r²SCAN on r²SCAN+rVV10 geometries run on TiN(111) with a full NH adlayer extending the nitrogen sublattice, Xe atom (no bond to the surface) of reacted XeF2 (split into Xe (with no bond to the surface) and 2 × F (on Ti)), adsorbate coverage of 1.08 per nm² (remark: an idealized termination; other products may be lower) finished: Q_Bader of Xe (ground state) = 0.02 e
r²SCAN+rVV10 run on amorphous SiC:H dielectric whose H atomic fraction is 42% (represented by Si40C44H60), one Xe atom, at one cell's bottleneck, in a ring of 9 Si and 9 C atoms, centred 1.31 Å from the nearest atom of the undisturbed glass, closest contact Xe to H 2.27 Å, at the transition state (remark: the glass is a bond-switching model) finished: Bader charge on Xe = 0.05 e, max. glass-atom displacement = 1.82 Å, ΔE_strain of the amorphous host = 2.35 eV